Crystal & System & Functional & Remark & Result \\
\hline
perovskite BaZrO3 with 1 Zn for Zr and 1 O vacancy in 8 formula units & lowest arrangement found, stress-free, space group Cm, pseudocubic axes a ≤ b ≤ c & GGA-PBEsol & the same calculation in r2SCAN+rVV10 missed its lab check; the cell is polar, so this may be a frozen ferroelectric's response & soft-mode frequency along a 197 cm-1; soft-mode frequency along b 197 cm-1; soft-mode frequency along c 80 cm-1; soft-mode share of the ionic permittivity along a 0.14; soft-mode share of the ionic permittivity along b 0.14; soft-mode share of the ionic permittivity along c 0.15 \\
perovskite SrZrO3 with 1 Ca for Zr and 1 O vacancy in 8 formula units & lowest arrangement found, stress-free, space group P1, pseudocubic axes a ≤ b ≤ c & LDA & the same calculation in r2SCAN+rVV10 missed its lab check; the cell is polar, so this may be a frozen ferroelectric's response & soft-mode frequency along a 35 cm-1; soft-mode frequency along b 52 cm-1; soft-mode frequency along c 212 cm-1; soft-mode share of the ionic permittivity along a 0.36; soft-mode share of the ionic permittivity along b 0.10; soft-mode share of the ionic permittivity along c 0.11 \\
Be-alloyed rock-salt MgO containing 6 Be in place of Mg per 16 formula units & single SQS, zero stress, space group P1, pseudocubic axes with a ≤ b ≤ c & GGA-PBEsol & the same calculation in r2SCAN+rVV10 missed its lab check; the rock-salt cell is probably only metastable; the rock-salt cell is far from its ideal form & soft-mode frequency along a 536 cm-1; soft-mode frequency along b 677 cm-1; soft-mode frequency along c 133 cm-1; soft-mode share of the ionic permittivity along a 0.10; soft-mode share of the ionic permittivity along b 0.13 \\
a (100) superlattice of anatase TiO2 and GeO2 & 3 and 1 cation planes in turn, stress-free, space group Pmma, the ideal anatase cell's axes & r²SCAN+rVV10 & this method missed its lab check & soft-mode frequency along a 267 cm-1; soft-mode frequency along b 267 cm-1; soft-mode frequency along c 357 cm-1; soft-mode share of the ionic permittivity along a 0.56; soft-mode share of the ionic permittivity along b 0.50; soft-mode share of the ionic permittivity along c 0.57 \\
Ruddlesden-Popper Sr₅Ti₄O₁₃ with 2 Sr replaced by La and 2 Ti replaced by Sc per 2 formula units & lowest-energy ordering found, stress-free, space group P-1, RP reference cell with a ≤ b & r²SCAN+rVV10 & this method missed its lab check & soft-mode frequency along a 61 cm-1; soft-mode frequency along b 122 cm-1; soft-mode frequency along c 191 cm-1; soft-mode share of the ionic permittivity along a 0.14; soft-mode share of the ionic permittivity along b 0.52; soft-mode share of the ionic permittivity along c 0.19 \\
PbTiO₃ (perovskite, 8 f.u. cell, 4 Zr in place of Ti) & disorder modeled by one SQS, zero external stress, Cc space group, a ≤ b ≤ c in pseudocubic notation & LDA & the same calculation in r2SCAN+rVV10 missed its lab check; the cell is polar, so this may be a frozen ferroelectric's response & soft-mode frequency along a 36 cm-1; soft-mode frequency along b 80 cm-1; soft-mode frequency along c 80 cm-1; soft-mode share of the ionic permittivity along a 0.13; soft-mode share of the ionic permittivity along b 0.21; soft-mode share of the ionic permittivity along c 0.21 \\
perovskite-type BaZrO₃ incorporating 1 Sc on the Zr sublattice and 1 H in the interstices per 8 formula units & lowest in energy of the configurations tested, no applied stress, space group Pm, referred to pseudocubic axes a ≤ b ≤ c & GGA-PBEsol & the same calculation in r2SCAN+rVV10 missed its lab check & soft-mode frequency along a 109 cm-1; soft-mode frequency along b 99 cm-1; soft-mode frequency along c 120 cm-1; soft-mode share of the ionic permittivity along a 0.23; soft-mode share of the ionic permittivity along b 0.37; soft-mode share of the ionic permittivity along c 0.11 \\
rock-salt MgO with 2 Sc for Mg and 2 Li for Mg in 16 formula units & lowest arrangement found, stress-free, space group C2/m, pseudocubic axes a ≤ b ≤ c & GGA-PBEsol & the same calculation in r2SCAN+rVV10 missed its lab check & soft-mode frequency along a 347 cm-1; soft-mode frequency along b 364 cm-1; soft-mode frequency along c 364 cm-1; soft-mode share of the ionic permittivity along a 0.14; soft-mode share of the ionic permittivity along b 0.22; soft-mode share of the ionic permittivity along c 0.22 \\
rutile cell of 16 TiO₂ formula units in which 1 Er and 1 Ta occupy Ti sites & lowest-energy configuration found, relaxed to zero stress, space group Cm, parent rutile axes with a ≤ b & r²SCAN+rVV10 & this method missed its lab check; the rutile cell can't hold a distortion that may lower it; functionals disagree on how polar it is; the cell is polar, so this may be a frozen ferroelectric's response; undoped rutile TiO2 comes out much too soft & soft-mode frequency along a 27 cm-1; soft-mode frequency along b 27 cm-1; soft-mode frequency along c 76 cm-1; soft-mode share of the ionic permittivity along a 0.47; soft-mode share of the ionic permittivity along b 0.47; soft-mode share of the ionic permittivity along c 0.31 \\
BaTiO₃ in the perovskite structure with 2 Sr and 2 Zr substituting for Ba and Ti, respectively, per 8 f.u. & solid solution modeled by a single SQS, zero applied stress, Cm space group, a ≤ b ≤ c in pseudocubic notation & GGA-PBEsol & the same calculation in r2SCAN+rVV10 missed its lab check; the cell is polar, so this may be a frozen ferroelectric's response & soft-mode frequency along a 124 cm-1; soft-mode frequency along b 124 cm-1; soft-mode frequency along c 132 cm-1; soft-mode share of the ionic permittivity along a 0.12; soft-mode share of the ionic permittivity along b 0.12; soft-mode share of the ionic permittivity along c 0.15 \\
perovskite compound KTaO₃ & (110) film at +2% biaxial strain, space group Cmm2, pseudocubic axes a ≤ b & GGA-PBEsol & the same calculation in r2SCAN+rVV10 missed its lab check; the cell is polar, so this may be a frozen ferroelectric's response; r2SCAN+rVV10 missed a lab check of how strain shifts anatase's soft mode; the soft mode is very sensitive to the pseudopotentials & soft-mode frequency along a 75 cm-1; soft-mode frequency along b 75 cm-1; soft-mode frequency along c 215 cm-1; soft-mode share of the ionic permittivity along a 0.60; soft-mode share of the ionic permittivity along b 0.60; soft-mode share of the ionic permittivity along c 0.91 \\
perovskite BaZrO3 with 2 Hf for Zr in 8 formula units & one quasi-random cell, stress-free, space group Cmcm, pseudocubic axes a ≤ b ≤ c & LDA & the same calculation in r2SCAN+rVV10 missed its lab check; its symmetry isn't settled & soft-mode frequency along a 115 cm-1; soft-mode frequency along b 107 cm-1; soft-mode frequency along c 107 cm-1; soft-mode share of the ionic permittivity along a 0.38; soft-mode share of the ionic permittivity along b 0.25; soft-mode share of the ionic permittivity along c 0.25 \\
rock-salt MgO with 1 Ti for Mg and 1 Mg vacancy in 16 formula units & lowest arrangement found, stress-free, space group I4/mmm, pseudocubic axes a ≤ b ≤ c & GGA-PBEsol & the same calculation in r2SCAN+rVV10 missed its lab check & soft-mode frequency along a 229 cm-1; soft-mode frequency along b 229 cm-1; soft-mode frequency along c 314 cm-1; soft-mode share of the ionic permittivity along a 0.25; soft-mode share of the ionic permittivity along b 0.25; soft-mode share of the ionic permittivity along c 0.33 \\
perovskite SrZrO3 with 1 Sc for Zr and 1 Nb for Zr in 8 formula units & lowest arrangement found, stress-free, space group P-1, pseudocubic axes a ≤ b ≤ c & r²SCAN+rVV10 & this method missed its lab check & soft-mode frequency along a 122 cm-1; soft-mode frequency along b 105 cm-1; soft-mode frequency along c 160 cm-1; soft-mode share of the ionic permittivity along a 0.13; soft-mode share of the ionic permittivity along b 0.16; soft-mode share of the ionic permittivity along c 0.16 \\
CaTiO₃ in the perovskite structure with 2 Na and 2 Ta substituting for Ca and Ti, respectively, per 8 f.u. & single SQS, zero stress, space group P1, pseudocubic axes with a ≤ b ≤ c & LDA & the same calculation in r2SCAN+rVV10 missed its lab check; the perovskite cell's tilts and polarity may come from its cation order; the cell is polar, so this may be a frozen ferroelectric's response & soft-mode frequency along a 81 cm-1; soft-mode frequency along b 79 cm-1; soft-mode frequency along c 116 cm-1; soft-mode share of the ionic permittivity along a 0.31; soft-mode share of the ionic permittivity along b 0.31; soft-mode share of the ionic permittivity along c 0.09 \\
SrTiO₃ (perovskite, 8 f.u. cell, 4 Ba in place of Sr) & one quasi-random cell, (110) film at -2% biaxial strain, space group Ama2, pseudocubic axes a ≤ b & LDA & the same calculation in r2SCAN+rVV10 missed its lab check; for one orientation of the dopants; the cell is polar, so this may be a frozen ferroelectric's response; r2SCAN+rVV10 missed a lab check of how strain shifts anatase's soft mode; omits the quantum motion that keeps real SrTiO3 non-polar & soft-mode frequency along a 97 cm-1; soft-mode frequency along b 97 cm-1; soft-mode frequency along c 106 cm-1; soft-mode share of the ionic permittivity along a 0.15; soft-mode share of the ionic permittivity along b 0.15; soft-mode share of the ionic permittivity along c 0.10 \\
(100)-oriented anatase TiO₂/ZrO₂ superlattice & 2/2 superlattice, fully relaxed, space group P2/c, axes of the ideal anatase cell & GGA-PBEsol & the same calculation in r2SCAN+rVV10 missed its lab check & soft-mode frequency along a 245 cm-1; soft-mode frequency along b 191 cm-1; soft-mode frequency along c 191 cm-1; soft-mode share of the ionic permittivity along a 0.28; soft-mode share of the ionic permittivity along b 0.42; soft-mode share of the ionic permittivity along c 0.36 \\
BaZrO₃ (perovskite, 8 f.u. cell, 1 Ge in place of Zr) & stress-free, space group Pm-3m, pseudocubic axes a ≤ b ≤ c & r²SCAN+rVV10 & this method missed its lab check; its symmetry isn't settled & soft-mode frequency along a 118 cm-1; soft-mode frequency along b 118 cm-1; soft-mode frequency along c 118 cm-1; soft-mode share of the ionic permittivity along a 0.37; soft-mode share of the ionic permittivity along b 0.37; soft-mode share of the ionic permittivity along c 0.37 \\